Simulation summary

Compound  Case  Method  Remark  Result
β-Si3N4(0001) with 6.0 NH2 and 6.0 NH per nm²  surface N atom (bonded to H and Si, and to Ta of the adsorbate; donating an H bond to N; 0.1 Å above the adsorbate-free surface's top heavy atom) beside intact adsorbed TaCl5, coverage 0.67 per nm²  PBEsol ΔSCF on r2SCAN+rVV10 geometries  its lab check passed, but had no case like this; a bond of the surface opens  core-level N 1s binding energy (from the vacuum level of the adsorbate-free surface, calibrated to one measured line) 400.58 eV; core-level N 1s binding-energy shift (relative to the substrate's own line) 0.03 eV
OH-terminated α-cristobalite SiO₂(101) bearing 4.9 single Si–OH groups per square nanometer  N atom (in C5H9N2, which has no bond to the surface; bonded to 3 C; one of 2 alike) of reacted 1,3-dimethylimidazol-2-ylidene (turned into C5H9N2 (with H from the slab, with no bond to the surface)), surface concentration Γ = 0.61 nm⁻²  HSE06 ΔSCF on r2SCAN+rVV10 geometries  its lab check passed, but had no case like this; other products may be lower  core-level N 1s binding energy (from the vacuum level of the adsorbate-free surface, calibrated to one measured line) 407.79 eV